Simulation summary

ordered Hf0.75Zr0.25Se2, atomically thin sheet, +1.5% biaxial strain in its plane by WC => electron affinity 5.11 eV
hafnium zirconium sulfide (Hf2ZrS6), atomically thin sheet, +1.5% biaxial strain in its plane by DFT (PBEsol) => electron affinity 5.21 eV